DFT results

MgPb2S3 (Immm) by PBEsol → calculated Eg 0.56 eV